First-principles data

heavily doped Si (Fd-3m) with C substituting for 1.85% of the host atoms (9.2×10²⁰ cm⁻³), periodic array of neutral dopants, at the undoped r2SCAN lattice, no spin-orbit coupling
functional: TASK on r2SCAN geometries
remark: not checked against measurements
host-band free-carrier density normalised to the dopant density: 0.00

lead-doped SnO$_2$ (space group P42/mnm) with 6.25% of the tin substituted (1.7×10²¹ dopant atoms/cm³), periodic array of neutral dopants, at the undoped r2SCAN lattice, no spin-orbit coupling
functional: DFT (r2SCAN)
remark: not checked against measurements
host-band free-carrier density normalised to the dopant density: 0.00

tin-doped Si$_3$Ge (P-4m2) with [Sn_Ge] = 1.5×10²¹ cm⁻³ (12.5% of that sublattice), ordered alloy, periodic array of neutral dopants, at the undoped r2SCAN lattice, no spin-orbit coupling
functional: TASK on r2SCAN geometries
remark: not checked against measurements
host-band free-carrier density normalised to the dopant density: 0.00

F-43m SiGe host with tin incorporated at 0.926% of the silicon lattice positions (2.2×10²⁰ cm⁻³), ordered alloy, periodic array of neutral dopants, at the undoped r2SCAN lattice, no spin-orbit coupling
functional: TASK on r2SCAN geometries
remark: not checked against measurements
host-band free-carrier density normalised to the dopant density: 0.00